Calculated properties

We ran DFT-LDA on Al2NiLa (#63) (compare: elements) and found that its volume in LDA is 18.72 Å³ per atom and its formation energy in LDA is -0.581 eV per atom.